| formula | symmetry | theory | formation energy [eV/atom] |
|---|---|---|---|
| CsLiZn2Te3 | P42/mmc | r2SCAN+rVV10 | -0.8 |